Calculated properties

CdBe2O3 (Pca21) / DFT (r2SCAN) / mass density 5.47 g/cm^3 / crystal binding energy relative to isolated atoms 5.21 eV atom⁻¹
Cu3MoO3 (C2/m, no. 12) / DFT (r2SCAN) / theoretical VBM–CBM gap 0.0 eV
vanadium monosulfide (Pmmn, no. 59) / DFT (r2SCAN) / mass density 4.33 g/cm^3 / ΔE vs. competing phases 110 meV per atom / crystal binding energy relative to isolated atoms 5.02 eV atom⁻¹; vs measured: VS (hexagonal, P63/mmc): density = 4.89 g/cm³ (theoretical density)
CuIn2GeO6 (P21/c) / r2SCAN+rVV10 / magnetic moment per atom 0.0 Bohr magnetons per atom
Mn3Se2S (P-6m2, no. 187) / r2SCAN+rVV10 / largest local moment 4.32 μB / saturation magnetisation μ_0M_s 0.00 T / energy change from FM to the most stable non-FM ordering -142 meV per magnetic atom
VPo2 (C2/m, no. 12) / DFT (r2SCAN) / r2SCAN saturation magnetization μ_0M_s 0.00 T
Co7Ni2Al (P4/mmm, no. 123) / DFT (r2SCAN) / mass density 8.32 g/cm^3 / ΔE vs. competing phases 46 meV per atom / crystal binding energy relative to isolated atoms 4.71 eV atom⁻¹ / D(EF) 0.73 per eV per atom
SnVO2 (P21/c, no. 14) / PET-OMat, harmonic, on a structure that the potential relaxed and DFT didn't / lowest zone-center optical phonon frequency (MLIP, imaginary shown as negative) 9 cm-1 / highest Γ-point phonon frequency without LO-TO splitting (machine-learning potential) 646 cm-1 / lowest vibrational wavenumber among modes that double the unit cell (machine-learned force field, negative when imaginary) 1 cm-1 / largest imaginary phonon frequency from a machine-learning potential (given as negative, 0 if none) 0 cm-1 / maximum phonon frequency (machine-learning potential) 655 cm-1 / mean phonon frequency ⟨ω⟩ (MLIP) 290 cm-1
NiPd2 (I4/mmm, no. 139), double counting: fixed, kelvin: 600 / PBEsol+DMFT at 600 K with a fixed double counting / relative DMFT spectral weight of the magnetic ions at the poorer gap edge (taken as 0 for no gap or a gap set by a wide band) 0.00 %
FeBeSi (Pnma), (001) surface, no spin / DFT (r2SCAN) / E_vac − EF 3.9 eV
ErCoGe (P-62m, no. 189) / DFT (r2SCAN) (remark: 4f moments left out; the magnetic order is undecided) / largest local moment 1.66 μB / saturation magnetisation μ_0M_s 0.00 T / absolute value of the spin polarization at EF 0.00 % / energy change from FM to the most stable non-FM ordering -85 meV per magnetic atom
Nb4P3 (I-43d, no. 220), (110) face / DFT (r2SCAN) / E_vac − EF 3.5 eV
Ga2N (P21, no. 4), NM calculation / DFT (r2SCAN) / mass density 6.04 g/cm^3 / crystal binding energy relative to isolated atoms 3.90 eV atom⁻¹ / D(EF) 0.049 per eV per atom
MnPtO3 (R3c) / r2SCAN+U / theoretical direct gap Eg^dir 0.91 eV
Sc3MgSi (I4/mcm, no. 140) / DFT (r2SCAN) / magnetic moment per atom 0.0 Bohr magnetons per atom
hafnium mononitride (P63/mmc, no. 194) / DFT (r2SCAN) / mass density 13.76 g/cm^3 / ΔE vs. competing phases 52 meV per atom / crystal binding energy relative to isolated atoms 7.44 eV atom⁻¹ / D(EF) 0.22 per eV per atom; vs measured: HfN (Fm-3m): cohesive energy = 371 kcal/mol; HfN (fcc, Fm-3m): density = 13.84 g/cm³ (theoretical density)
Bi2Mg4O9 (P-3c1, no. 165) / DFT (r2SCAN) / magnetic moment per atom 0.0 Bohr magnetons per atom
NaSrSb (Pnma) / r2SCAN+rVV10 / theoretical VBM–CBM gap 1.5 eV
Co15Ni2Pd (P-62m, no. 189) / DFT (r2SCAN) / mass density 9.36 g/cm^3 / ΔE vs. competing phases 40 meV per atom / D(EF) 0.77 per eV per atom
V2O5 (P-62m) / G₀W₀@r2SCAN / theoretical G0W0+SOC direct band gap 1.61 eV / theoretical ΔEg (direct minus fundamental, SOC-corrected G0W0) 0.55 eV
Ca3TiO4 (R-3m, no. 166) / r2SCAN+U / energy lowering from the most stable collinear to a spiral spin structure 0.0 meV per magnetic atom / spin rotation per unit length along the spiral propagation direction 0 ° per nm / spin-spiral turn angle between the closest neighbors that turn, measured from collinear alignment 0.00 deg
NiBe2 (P-3m1, no. 164) / DFT-PBEsol / formation enthalpy -0.3 eV atom⁻¹
AuSbS3 (Pmmm) / r2SCAN+rVV10 / magnetic moment per atom 0.0 Bohr magnetons per atom
GeV2O7 (R-3c, no. 167) / r2SCAN+rVV10 / V/N 15 A^3/atom